Simulation summary

A neutral Sn vacancy in antiperovskite Ca3SnO [Pm-3m] (35-atom cell, from the pure elements) was studied in MACE-MPA-0 (machine-learned potential), where its E_form equals 3.92 eV. Within optB88-vdW, Ga substituting for Pt (site 5 of 5) in Pt10In2AsP [Pmmm] (10% Ga) is found to have an electronic density of states near the Fermi level (within about 0.4 eV) of 0.331 states/eV per atom. The (11-20) surface of α-Mg3Bi2 [P-3m1] (9.3 Å film) was studied in GGA-PBE, where its VBM depth below vacuum equals 3.91 eV. Within PBE+D3(BJ), a free-standing 2D crystal of tetragonal Al1 I2 Pd4 Ru1 [I4/mmm] (2L) is found to have a mean nearest-neighbour (NN) spacing of 2.709 Å, a vertical distance between the top and bottom atoms of 18.08 Å and an average interlayer spacing of 10.35 Å.